Simulation summary

We ran r²SCAN on copper at the molybdenum position in D019 MoIr3 (1 in every 6 substituted) and found that its substitutional energy is 1.5 eV. When V substituting for Mn in MnCoPd3Ni3 (P4mm) (1 in 4) is calculated with r²SCAN (remark: doubtful), the substitutional energy is 0.4 eV. We ran HSE06 on cadmium at the indium position (site 2 of 2) in In3AlSb4 (I-42m) (1 in every 12 substituted) and found that its substitutional energy is 0.8 eV. We ran HSE06 on Ag substituting for Cu (site 2 of 3) in ScCu2InO4 (C2/m) (1 in 8) (remark: doubtful: it includes the strain energy of another functional's geometry) and found that its substitutional energy is 0.9 eV. We ran HSE06 on cobalt at the phosphorus position in chalcopyrite-type CuPN2 (1 in every 8 substituted) (remark: doubtful: it includes the strain energy of another functional's geometry) and found that its substitutional energy is 4.6 eV. When nitrogen at the oxygen position (site 1 of 5) in NaBaScSi2O7 (P21/m) (1 in every 14 substituted) is calculated with HSE06, the substitutional energy is 5.1 eV. We ran r²SCAN on bismuth at the copper position in chalcopyrite CuAlS2 (I-42d) (1 in every 8 substituted) and found that its substitutional energy is 3.5 eV. We ran HSE06 on Cd substituting for Cu (site 1 of 2) in Ti2IrNiCu2Al2 (P-4m2) (1 in 8) (remark: doubtful: it includes the strain energy of another functional's geometry) and found that its substitutional energy is 1.3 eV. We ran PBEsol on phosphorus at the tellurium position (site 1 of 4) in MgBeCd2Te4 (P1) (1 in every 16 substituted) and found that its substitutional energy is 1.4 eV. When Mo substituting for V in BaV2P2 (I4/mmm) (1 in 10) is calculated with r²SCAN+rVV10, the substitutional energy is 0.4 eV. When phosphorus at the carbon position in Ta3AlC2 MAX phase (1 in every 16 substituted) is calculated with PBEsol, the substitutional energy is 2.3 eV. When Nb substituting for Zr in YSc2ZrSb2 (I4mm) (1 in 5) is calculated with MACE-MPA-0 (machine-learned potential), the substitutional energy is 1.3 eV.